DFT results

compound  space group  case  functional  result
ZnAl2S4  Fd-3m  -  PET-OMat-S (machine-learned potential)  lowest optical phonon at the zone centre (negative if imaginary) 114.2 cm⁻¹
Bi3SbTe6  -  isolated sheet, under an in-plane biaxial strain of +1.5%  PBEsol  energy relative to the unstrained cell 2.934 meV/atom; mean in-plane stress, positive in tension 1.027 N/m